DFT results

Crystal, Space group, System, Theory, Result
hexagonal Sc4ZnC2Bi, P-6m2, "(11-20)-oriented surface, slab thickness = 8.4 Å", TASK, density of electronic states g(E) within roughly 0.2 eV on either side of the Fermi level 0.513 states/eV per atom
tetragonal Ti2PdSi2, P4/mbm, "(100)-oriented surface, slab thickness = 6.2 Å", r2SCAN, density of electronic states g(E) within roughly 0.2 eV on either side of the Fermi level 0.658 states/eV per atom
tetragonal NbNi2Al, P4/mmm, -, r2SCAN, density of electronic states g(E) within roughly 0.2 eV on either side of the Fermi level 0.674 states/eV per atom; mean Fermi velocity ⟨vF⟩ 4.305 10⁵ m/s
Hf3ZrBi2As2, P3m1, "(11-20) surface, 7.8 Å film", PBEsol, density of electronic states g(E) within roughly 0.2 eV on either side of the Fermi level 0.681 states/eV per atom